Simulation summary

r²SCAN gives an O atom (bonded to 1 In and 3 Zn; 3.86 Å from the defect) at interstitial H (charge -1; as H on metal; nearest metals In at 1.8 Å, Zn at 1.9 Å, Zn at 2.1 Å, In at 2.9 Å and In at 2.9 Å) in amorphous In-Zn oxide (In:Zn = 1:2) (remark: not checked against measurements; a learned potential made the glass; usually not the lowest form at this charge; without the cell's charged background, about 0.2 eV higher per unit of positive charge; with the core hole its sign may differ) an initial-state O 1s binding-energy shift (relative to its element's mean in the defect-free film) of -0.04 eV and an initial-state O 1s binding-energy shift (relative to the same atom without the defect) of 0.00 eV.

HISS gives interstitial O near the interface of amorphous HfO2 on monolayer WS2 (0.1 Å into the monolayer WS2 from interface 1, bonded to 1 S at charge 0, bonded to 1 H + 1 Hf at charge -2) (remark: one site in one model; shallow levels aren't counted; the defect moves or rebonds away from this site) a stable charge with the Fermi level at the VBM of monolayer WS2 of 0.00 e and a stable charge with the Fermi level at the CBM of monolayer WS2 of -2 e.

r²SCAN predicts that an O atom (bonded to 4 Zn; 3.19 Å from the defect) at an O vacancy holding two H (charge +2; as one H on metal and a hydroxyl; the missing O was bonded to 4 Zn; nearest metals Zn at 1.9 Å, Zn at 1.9 Å, Zn at 2.1 Å, Zn at 3.2 Å and Zn at 3.4 Å) in amorphous In-Zn oxide (In:Zn = 1:3) (remark: such values missed their lab check; a learned potential made the glass) has a quadrupole coupling C_Q of ¹⁷O of -1.27 MHz and a field-gradient asymmetry η of 0.29.

TASK on r2SCAN geometries predicts that InP (F-43m) with As on 3.12% of the P sites (6.1×10²⁰ cm⁻³) (periodic array of neutral dopants, at the undoped r2SCAN+rVV10 lattice, no spin-orbit coupling) (remark: not checked against measurements) has a number of free carriers per dopant in the host's bands of 0.00.

RPBE//rev-vdW-DF2 gives the reaction Si2H6* + Cl* → SiH3SiH2* + HCl* on Ni-terminated δ-Ni2Si(100) (axes b < a < c) precovered with 5.7 Cl per nm² (slab cell with a surface area of 1.05 nm²) (remark: an adsorbed state may be short-lived; the layer rearranges into a higher form than its reference, and a lower one may exist; an adsorbate has partly split) a reverse activation barrier from the separately adsorbed products of 1.17 eV.

RPBE predicts that a single Sn adatom on the Pt(100) surface (remark: the same calculation in r2SCAN+rVV10 missed its lab check on barriers) has a hopping diffusion barrier in the easiest direction of 0.721 eV and a barrier for exchange with a surface atom of 0.616 eV.

r2SCAN on rescaled PBEsol geometries predicts that a substrate-free layer, 1.19 nm thick, parallel to the (0001) plane of Co in P6_3/mmc, hexagonal (slab of 6 atomic layers, ordered Cl adlayer (9.6 atoms/nm²) on the top surface) has a density of states at the Fermi level (per atom of the conductor) of 0.625 states/(eV atom).

r²SCAN gives Te-doped InAlP2 (P4̅m2), 6.25% Te_P, 1.4×10²¹ cm⁻³ (ordered alloy supercell, periodic charge-neutral doping, pristine r2SCAN lattice constants, SOC not included) (remark: the same calculation in HSE06 missed its lab check; the sampled k-points may miss some valleys) a Fermi level above the valence band edge of 2.241 eV, an optical effective mass of the electrons of 0.436 m_e and a unscreened plasma energy of 2.08 eV.

r2SCAN+rVV10//rev-vdW-DF2 predicts that dissociation of Al(Me-amd)(C2H5)* into Al(C2H5)* and Me-amd* on Ni2Al3(10-11) with Al termination (Me-amd: N,N'-dimethylacetamidinate) (remark: the same calculation in rev-vdW-DF2 missed its lab check; DFT didn't follow the whole path) has an activation barrier from the adsorbed reactant of 1.08 eV.

r2SCAN+rVV10 gives Pb adatom on a free-standing 1T-HfSe2 monolayer containing a single top-layer Se vacancy (remark: not checked against measurements; may not be converged; assumes that the spin changes freely) a barrier to pass through the sheet from where it lands (from above) of 3.98 eV and a barrier to pass through the sheet from where it lands (from below) of 2.63 eV.

r2SCAN+rVV10 predicts that the band of the Si-O stretch of OH bonded to Si (mixed with the bend of OH bonded to Si; motion of the slab's own bonds; 5 modes per cell) at the reacting site before the step O-H* + HfCp(NMe2)3 → O-Hf(NMe2)3* + CpH on α-cristobalite SiO2(101) with a single-silanol density of 4.9 nm⁻² (1.6 nm² per periodic cell) (remark: such values missed their lab check in r2SCAN+rVV10) has a harmonic wavenumber of the band's lowest mode of 891 cm-1 and a harmonic wavenumber of the band's highest mode of 957 cm-1.

rev-vdW-DF2 predicts that the reaction Hf(CH3O)(MeCp)2(CH3)* + H* → Hf(CH3O)(MeCp)(CH3)* + MeCpH* on Si-terminated HfSi(210) (axes b < c < a) (MeCpH: 1-methylcyclopentadiene) (remark: this method missed its lab check; the path may rise further; only an estimate, as no saddle converged) has an activation barrier from the separately adsorbed reactants of 1.65 eV.

r²SCAN predicts that Hf at the coincidence boundary between Mo (110) and TiN (001) (solute replacing the most compressed Mo atom, one per 0.84 nm², 12:10 surface-cell coincidence, 26.2° rotation, strain on TiN -1.9% and -4.1%) (remark: not checked against measurements; an idealized interface, with no sites tried inside the TiN) has a segregation energy from a substitutional site in bulk Mo (negative if bound) of 0.39 eV.

r2SCAN+rVV10//rev-vdW-DF2 gives SiH3Cl* → SiH3* + Cl* on NiSi2(111), Si-terminated, 7.8 CO nm⁻² precoverage (slab cell with a surface area of 1.15 nm²) (remark: the same calculation in rev-vdW-DF2 missed its lab check on clean surfaces' barriers; the layer has a lower arrangement that the search missed; the surface itself rearranges; counts from the reactant's rearranged layer; the top may be too high, as its layer is in a higher form than the reactant's; the layer is metastable) an energy of the transition state relative to the gas-phase reactant of 0.92 eV.

LAK on r2SCAN geometries gives an O atom (bonded to 2 In and 1 Zn; to 3 In and 1 Zn without the defect; 2.87 Å from the defect) at an O vacancy holding two H (charge +2; as one H on metal and a hydroxyl; the missing O was bonded to 1 In and 2 Zn; nearest metals Zn at 1.9 Å, Zn at 2.0 Å, In at 2.2 Å, Zn at 2.7 Å and Zn at 3.1 Å) in amorphous In-Ga-Zn oxide (In:Ga:Zn = 5:1:6) (remark: such values missed their lab check; a learned potential made the glass) a quadrupole coupling C_Q of ¹⁷O of 2.14 MHz.

PBEsol on r2SCAN+rVV10 geometries predicts that a polar Pca2_1 ZrO2(001) slab between the Ti faces of two TiN(111) electrodes shorted together (8 cation planes thick, rock-salt TiN strained to fit the film, abrupt single-domain model, polarization counted from cubic fluorite, with 1/2 F added for each outermost cation at its top interface, polarized away from the top interface) (remark: not checked against measurements; a band edge is near the Fermi level in r2SCAN+rVV10, so carriers may spill into the film) has an out-of-plane electric field in the film (negative if it opposes the polarization) of -2.1 MV/cm.

r2SCAN molecular dynamics predicts that the O knock-on in ZnGaInO4 (layered Ga/Zn-ordered structure (b < a < c), PKA bonded to 3 In and 1 Zn, 182-atom supercell at 0 K, recoil about 3° off [100], 60° from aiming at a bonded neighbour, passing 0.9 Å from the In atom 3.9 Å ahead, one trajectory after a 14.3 eV recoil) has a distance of the struck atom from its site (at 2.57 fs) of 0.34 Å, a distance of the struck atom from its site (at 4.29 fs) of 0.55 Å, a distance of the struck atom from its site (at 6.02 fs) of 0.77 Å, a distance of the struck atom from its site (at 8.72 fs) of 1.08 Å, a distance of the struck atom from its site (at 12.56 fs) of 1.50 Å and a distance of the struck atom from its site (at 19.03 fs) of 2.08 Å.

DD-PBE0 on HSE06 geometries predicts that a Ni dopant on a Ti site (Ni_Ti) in anatase TiO2 (charge -1, spin 1/2, about D2d symmetry, nucleus: O with 1 Ni at 1.85 Å and 2 Ti at 1.95 Å, 1.85 Å from the atom with the most spin, mean of 2 alike) has an isotropic ¹⁷O hyperfine coupling a of -5.52 MHz, an axial ¹⁷O hyperfine coupling b (A∥ = a + 2b) of 4.68 MHz, a quadrupole coupling eQVzz/h of ¹⁷O of -5.01 MHz and a net spin on the atom (in its Voronoi cell) of -0.040 electrons.

ωB97M-V/C-PCM//B3LYP-D4 gives Si–Si bond rupture on H₂O attack in aqueous medium (silicon represented by the cluster Si(SiH3)F2–SiH3) (associative pathway in pure water, 6 extra explicit H2O) (remark: this method missed its lab check) a Gibbs energy barrier at 25 °C (largest rise from the reactants or any minimum reached first) of 78.9 kJ/mol and a log10 of the Eyring rate per bond in s⁻¹ (25 °C, in pure water) of -1.0.

HSE06 ΔSCF on r2SCAN geometries gives a complex of an In dopant on a Ga site and an In dopant on a Ga site (In_Ga–In_Ga) in monoclinic Ga2O3 (charge 0, on the Ga site with 6 O at 1.94 to 2.07 Å, atom: In with 6 O at 2.07 to 2.21 Å, part of the defect) (remark: such values missed their lab check, which had only other elements) a core-level In 3d binding-energy shift (relative to In on Ga's site at charge 0) of 0.02 eV.

HSE06-D3(BJ) on r2SCAN+rVV10 geometries gives a bilayer of α-In2Se3-type In2S3 (fourfold side up) on α-In2Se3-type In2S3 (fourfold side down) in AbBcA AcBbA stacking (out-of-plane pressure of 1 GPa, stacking labeled bottom to top, anions in uppercase) (remark: not checked against measurements; a layer's own planes slip at some shifts, so it may keep its form only by symmetry; sensitive to the layer spacing, which this method didn't relax) an energy (enthalpy) relative to AbBcA BaCcB stacking of 200.82 meV per unit cell.

DFT-LDA predicts that polar orthorhombic (Pca21) Hf0.5Zr0.5O2 with Ga on 12.5% of the cation sites and compensating vacancies on 3.12% of the O sites (clamped to the polar phase's (111) plane at 0% biaxial strain, in its own lowest orientation, one quasi-random Hf14Zr14Ga4O62 cell) (remark: not checked against measurements) has an energy relative to the polar Pca21 film of -1.9 meV per formula unit.

HSE06 on r2SCAN geometries predicts that an O atom (bonded to 1 In and 2 Ga; 3.50 Å from the defect) at interstitial H (charge -1; as a hydroxyl; nearest metals Ga at 2.4 Å, In at 2.7 Å, Ga at 2.8 Å, Ga at 3.1 Å and Ga at 3.2 Å) in amorphous ternary oxide containing indium and gallium in a mole ratio of 1 to 2 (remark: such values missed their lab check; a learned potential made the glass; metals trap two of the electrons, and in HSE06 such forms are almost never as stable as charge +1; includes a lasting rearrangement of the glass) has a quadrupole coupling C_Q of ¹⁷O of -5.58 MHz.

HSE06 ΔSCF on r2SCAN+rVV10 geometries gives an O atom (in C5H7O2; bonded to C, and to Y of the surface; accepting an H bond from O) of reacted acetylacetone (enol) (split into C5H7O2 (on Y) and H (on O)) on hydroxylated bixbyite Y2O3(111), with 3.1 bridging OH per nm² (coverage 0.52 per nm²) (remark: not checked against measurements; other products may be lower) a core-level O 1s binding-energy shift (relative to O bonded to C in gaseous Hacac) of -1.51 eV.